According to AM05, K$_3$NaTe$_4$O$_{10}$ [No. 6] has a mean atomic volume of 22.4 Å^3/atom.
According to DFT-PBEsol, MnPt$_5$ [No. 65] (+2% biaxial strain in (010), no Poisson relaxation) has a magnetization M of 0.76 μ_B/atom.
At the MS-B86bl level, Ti$_3$Co$_2$Ga [No. 123] shows a ΔE$_f$ of -0.41 eV per atom.
At the DFT (LDA) level, Ti$_2$NbSb [No. 123] (remark: without LO-TO splitting) shows a highest-frequency Γ mode without LO–TO splitting of 262 cm⁻¹.